r2SCAN meta-GGA gives a Zn atom (bonded to 4 O; 2.53 Å from the defect) at interstitial H (charge +1; as a hydroxyl; nearest metals Zn at 2.5 Å, In at 2.6 Å, Zn at 2.7 Å, Ga at 2.9 Å and Zn at 2.9 Å) in a-InGaZnO (In:Ga:Zn = 2:1:1) (remark: not checked against measurements; a learned potential made the glass; includes a lasting rearrangement of the glass; without the cell's charged background, about 0.2 eV higher per unit of positive charge; with the core hole its sign may differ) a Zn 1s BE shift (initial state only) vs. mean Zn BE of the defect-free film of -0.14 eV and a change in the atom's initial-state Zn 1s binding energy on introducing the defect of 0.15 eV. r2SCAN meta-GGA predicts that a Zn atom (bonded to 4 O; 2.04 Å from the defect) at an O vacancy (charge 0; the missing O was bonded to 2 In and 2 Zn; nearest metals In at 1.8 Å, In at 1.9 Å, Zn at 2.0 Å, Zn at 2.6 Å and Ga at 3.7 Å) in a-InGaZnO (In:Ga:Zn = 5:1:6) (remark: not checked against measurements; a learned potential made the glass; with the core hole its sign may differ) has a Zn 1s BE shift (initial state only) vs. mean Zn BE of the defect-free film of 0.20 eV and a change in the atom's initial-state Zn 1s binding energy on introducing the defect of 0.28 eV. r2SCAN meta-GGA gives a Zn atom (bonded to 5 O; to 4 O without the defect; 3.57 Å from the defect) at an O vacancy (charge +2; the missing O was bonded to 1 Ga and 2 Zn; nearest metals Ga at 1.8 Å, Zn at 2.1 Å, Zn at 2.5 Å, Zn at 3.2 Å and Zn at 3.6 Å) in amorphous Ga-Zn oxide (Ga:Zn = 1:5) (remark: not checked against measurements; a learned potential made the glass; without the cell's charged background, about 0.2 eV higher per unit of positive charge; with the core hole its sign may differ) a Zn 1s BE shift (initial state only) vs. mean Zn BE of the defect-free film of 0.06 eV and a change in the atom's initial-state Zn 1s binding energy on introducing the defect of 0.08 eV. r2SCAN meta-GGA gives a Zn atom (neighbours O at 1.99, 2.02 and 2.04 Å; H at 1.58 Å; nearest metal Zn at 2.80 Å; 1.58 Å from the defect) at interstitial H (charge -1; as H on metal; nearest metals Zn at 1.6 Å, Zn at 1.8 Å, Ga at 3.2 Å, Ga at 3.4 Å and Zn at 3.5 Å) in amorphous Ga-Zn-O with Ga:Zn = 1:2 (remark: not checked against measurements; a learned potential made the glass; usually not the lowest form at this charge; includes a lasting rearrangement of the glass; without the cell's charged background, about 0.2 eV higher per unit of positive charge; with the core hole its sign may differ) a Zn 1s BE shift (initial state only) vs. mean Zn BE of the defect-free film of 0.20 eV and a change in the atom's initial-state Zn 1s binding energy on introducing the defect of -0.72 eV. r2SCAN meta-GGA predicts that a Zn atom (bonded to 4 O; 3.23 Å from the defect) at interstitial H (charge -1; as a hydroxyl; nearest metals Ga at 2.3 Å, In at 2.7 Å, Zn at 2.7 Å, In at 2.9 Å and In at 3.0 Å) in a-InGaZnO (In:Ga:Zn = 2:1:3) (remark: not checked against measurements; a learned potential made the glass; the structure isn't a minimum in HSE06; it may ionize in a larger cell; metals trap two of the electrons, and in HSE06 such forms are almost never as stable as charge +1; without the cell's charged background, about 0.2 eV higher per unit of positive charge; with the core hole its sign may differ) has a Zn 1s BE shift (initial state only) vs. mean Zn BE of the defect-free film of 0.13 eV and a change in the atom's initial-state Zn 1s binding energy on introducing the defect of -0.41 eV. r2SCAN meta-GGA gives a Zn atom (bonded to 3 O; 3.02 Å from the defect) at an O vacancy (charge +2; the missing O was bonded to 2 Ga and 1 Zn; nearest metals Zn at 2.6 Å, Zn at 3.0 Å, Ga at 3.1 Å, Ga at 3.2 Å and Ga at 3.6 Å) in amorphous Ga-Zn oxide (Ga:Zn = 2:1) (remark: not checked against measurements; a learned potential made the glass; without the cell's charged background, about 0.2 eV higher per unit of positive charge; with the core hole its sign may differ) a Zn 1s BE shift (initial state only) vs. mean Zn BE of the defect-free film of 0.53 eV and a change in the atom's initial-state Zn 1s binding energy on introducing the defect of -0.24 eV. r2SCAN meta-GGA predicts that a Zn atom (bonded to 4 O; 3.56 Å from the defect) at an O vacancy holding two H (charge +2; as one H on metal and a hydroxyl; the missing O was bonded to 4 Zn; nearest metals Zn at 1.8 Å, Zn at 2.1 Å, Zn at 2.7 Å, Zn at 2.9 Å and Ga at 3.5 Å) in a-InGaZnO (In:Ga:Zn = 1:3:6) (remark: not checked against measurements; a learned potential made the glass; without the cell's charged background, about 0.2 eV higher per unit of positive charge; with the core hole its sign may differ) has a Zn 1s BE shift (initial state only) vs. mean Zn BE of the defect-free film of -0.37 eV and a change in the atom's initial-state Zn 1s binding energy on introducing the defect of 0.05 eV. r2SCAN meta-GGA gives a Zn atom (bonded to 4 O; 2.37 Å from the defect) at interstitial H (charge -1; as a hydroxyl; nearest metals Zn at 2.4 Å, In at 2.6 Å, Ga at 2.6 Å, In at 2.7 Å and In at 2.9 Å) in amorphous In-Ga-Zn oxide (In:Ga:Zn = 3:1:1) (remark: not checked against measurements; a learned potential made the glass; metals trap two of the electrons, and in HSE06 such forms are almost never as stable as charge +1; includes a lasting rearrangement of the glass; without the cell's charged background, about 0.2 eV higher per unit of positive charge; with the core hole its sign may differ) a Zn 1s BE shift (initial state only) vs. mean Zn BE of the defect-free film of -0.10 eV and a change in the atom's initial-state Zn 1s binding energy on introducing the defect of 0.08 eV.